Simulation summary

[GGA-PBEsol] beta-silicon nitride, substitutional Pt impurity at the Si site, relaxed off-site Pt configuration, -4 charge state: on-site force constant of Pt (softest direction) = 8.7 eV/Å², on-site force constant of Pt (intermediate direction) = 17.6 eV/Å², on-site force constant of Pt (stiffest direction) = 35.9 eV/Å²
[HSE06+rVV10 on r2SCAN+rVV10 geometries] one Sb atom on free-standing monolayer 1T-HfS2 with one S vacancy in the upper face (remark: not checked against measurements; may not be converged): barrier to pass through the sheet from where it lands (from above) = 4.75 eV, barrier to pass through the sheet from where it lands (from below) = 1.77 eV
[r²SCAN] non-crystalline InGaZnO4 formed by cooling at 270 kelvin per picosecond, Zn atom (bonded to 4 O; to 5 O without the defect; 2.58 Å from the defect) at interstitial H (charge -1; as a hydroxyl; nearest metals Zn at 2.5 Å, Ga at 2.6 Å, Zn at 2.6 Å, Ga at 2.8 Å and In at 2.8 Å) (remark: such values missed their lab check; a learned potential made the glass; it may ionize in a larger cell; metals trap two of the electrons, and in HSE06 such forms are almost never as stable as charge +1): quadrupole coupling C_Q of ⁶⁷Zn = 19.6 MHz, field-gradient asymmetry η = 0.24
[r2SCAN+rVV10//rev-vdW-DF2] the reaction CH2CO* + O* → CHCO* + OH* on Ru(10-11) (remark: the same calculation in rev-vdW-DF2 missed its lab check): activation barrier from the separately adsorbed reactants = 1.52 eV
[r2SCAN on r2SCAN+rVV10 geometries] unsupported 6-cation-layer (001) slab cleaved from ferroelectric o-HfO2 (Pca21), polarization along c, 1 OH⁻ adsorbed on the positive surface and 1 H⁺ on the negative surface per 26 Å² cell (remark: not checked against measurements; rough, as the bare film leaves this phase): energy change from the bare film (per pair of charges put on the faces, taking up H2O, negative if favorable) = -0.671 eV
[optB88-vdW//rev-vdW-DF2] NH2 on CH2CHCH2-precovered Rh(111) (2.0 CH2CHCH2/nm²), lateral cell area: 1.01 nm² (remark: the same calculation in rev-vdW-DF2 missed its lab check on clean surfaces): formation energy (against NH3(g) and H2(g)) = -0.40 eV, change in adsorption energy from the clean surface (positive if weaker) = 0.09 eV
[transition-state theory on rev-vdW-DF2//r2SCAN+rVV10] bare tungsten(110), HfCl4 adsorbed on a full inhibitor layer of benzotriazole (bound by benzotriazole → C6H5N3*; 2.0 per nm²), in-plane cell area 1.48 nm², pressure of the gas 10 Pa (remark: not checked against measurements; with estimated vibrations): log10 of the equilibrium fractional coverage by the intact molecule, ignoring reactions (250 °C) = -3.6
[GGA-PBEsol] Rh adatom on CsCl-structured RhAl(110) with mixed Al–Rh termination, non-reconstructed surface (remark: the same calculation in r2SCAN missed its lab check on pure metals' adatoms; uses lower magnetic states in which it wasn't relaxed): migration barrier (along [001]) = 0.84 eV, activation energy of diffusion, formation plus migration (along [001], stoichiometric crystal at 300 °C) = 3.02 eV, migration barrier (across [001]) = 0.84 eV, activation energy of diffusion, formation plus migration (across [001], stoichiometric crystal at 300 °C) = 3.02 eV
[HSE] O vacancy near the amorphous Al2O3/amorphous In3GaZn2O8 interface, 0.6 Å from interface 2 in a-In3GaZn2O8, coordinated by 1 Al, 1 Ga and 1 In (remark: one site in one model; one charge is only metastable; the glass itself may hold the carrier; not converged with the cell's size; a lower structure may be missing; this method missed its lab check; includes rebonding): vertical level above valence band of amorphous In3GaZn2O8 (charge +1 to +2) = 1.40 eV, relaxation energy after the vertical transition (charge +1 to +2) = 1.59 eV, mass-weighted displacement ΔQ between the charge states (+2/+1) = 18.0 amu^½ Å
[PBE0-D3(BJ) on r2SCAN+rVV10 geometries] Y2O3 glass, reaction Y-O + H2O → Y-OH + H-O of one molecule with one Y-O bond, one bond selected for low ETS, r = 2.32 Å, CN(attacked Y) = 6 O, CN(leaving O) = 3 Y, θ(Y–O–Y) = 96° and 131° relative to the bond (remark: a learned potential made the glass): calculated gap of the cell at Γ (before the molecule comes) = 5.98 eV
[r2SCAN+rVV10] tetragonal (P42/nmc) Hf0.5Zr0.5O2 with Y on 6.25% of the cation sites and compensating vacancies on 1.56% of the O sites, clamped to the polar phase's (111) plane at +3% biaxial strain, in its own lowest orientation, one quasi-random Hf15Zr15Y2O63 cell (remark: the tetragonal cell is distorted, and is tetragonal only on average): density = 7.871 g/cm³, effective polar phonon frequency = 215 cm-1
[r2SCAN+rVV10] short-circuited capacitor of tetragonal P4mm BaTiO3(001) with Co-terminated CoAl(001) electrodes, tFE = 17 cation layers, BaO-terminated, CoAl (CsCl type) strained to the FE lattice, sharp interfaces, single domain (remark: this method missed its lab check; sensitive to spin; carriers spilled into the film in r2SCAN+rVV10, so barriers and fields reflect a pinned band edge, not the interface; includes any change in the interface's bonding): change in the electron barrier on polarization switching (pointing away from the electrode minus toward it) = 0.76 eV, change in the electron barrier on polarization switching (pointing away from the electrode minus toward it, scaled to a thick film) = 1.06 eV, effective screening length = 0.137 Å
[HISS] an interstitial N2 molecule in amorphous In-Ga-Zn oxide (In:Ga:Zn = 10:1:1), Fermi level at the conduction band minimum, against N2 gas (remark: a learned potential made the glass; not checked against measurements; without dispersion): standard deviation over sites beside voids of the formation energy (charge 0) = 0.47 eV
[r2SCAN + transition-state theory with r2SCAN vibrations] Al4Ca (space group #139), 0.2 atomic percent excess aluminum (remark: this method missed its lab check on diffusion in compounds; a lower path may exist): Arrhenius activation energy at 300 °C of the net-transport (not tracer) diffusivity of whole formula units (along c) = 5.65 eV, log10 of the net-transport (not tracer) diffusivity of whole formula units in cm²/s at 100 °C (along c) = -70.0, log10 of the net-transport (not tracer) diffusivity of whole formula units in cm²/s at 300 °C (along c) = -43.8, log10 of the net-transport (not tracer) diffusivity of whole formula units in cm²/s at 400 °C (along c) = -36.3, prefactor of the net-transport (not tracer) diffusivity of whole formula units (along c) = 800000 cm²/s, activation volume of the net-transport (not tracer) diffusivity of whole formula units (along c) = 1.58 atomic volumes
[r²SCAN] HZO (space group #7), substitutional W impurity at the Hf site, N↑ − N↓ equivalent to 3 μB at q = -1 and 2 μB at q = -2 (remark: one charge is never the lowest (negative U); the host also self-traps holes; such values missed their lab check): emission width at 0 K (hole capture at charge -2) = 0.49 eV
[RPBE//r2SCAN+rVV10] Si(001)-2×1 surface with a single subsurface As atom beneath the reactive site, otherwise clean, reaction H* + H* → H2(g) (recombinative desorption) at the two atoms of one dimer (Si-H and Si-H), lateral cell area of 2.36 nm² (remark: not checked against measurements): reaction energy (to the separated products) = 1.69 eV, reaction energy (to the adsorbed products, before desorption) = 1.72 eV, desorption energy of the gaseous product = -0.03 eV